We ran PBEsol ΔSCF on r2SCAN+rVV10 geometries on a surface Zn atom (bonded to 3 O, and to O of the adsorbate; 1.4 Å below the adsorbate-free surface's top heavy atom) beside the adsorbed product of the step O-GaMe2* + H2O → O-GaMe(OH)* + CH4 (earlier: GaMe3 binds at O-H and loses Me as CH4) on hydroxylated (0001) slab of wurtzite ZnO (bridging OH: 5.6 nm⁻²) (surface coverage 0.92 nm⁻²) (remark: its lab check passed, but had no case like this; the slab has an unscreened polarization field; the slab's own field lowers the top's lines by roughly 0.2 eV against the substrate's; the product may have lower forms) and found that its ΔE_B(Zn 2p3/2) relative to the substrate line is -0.08 eV.